DFT results

orthorhombic WMoS4 [Pmma], neutral interstitial copper, 24-atom supercell, referenced to the pure elements; PBEsol (remark: doubtful: it includes the strain energy of another functional's geometry); formation enthalpy: 1.51 eV
trigonal Y3Sc2GaN6 [P3m1], neutral gallium-on-scandium antisite defect (site 1 of 2), 36-atom supercell, referenced to the pure elements; PBE (remark: doubtful: it includes the strain energy of another functional's geometry); formation enthalpy: 4.17 eV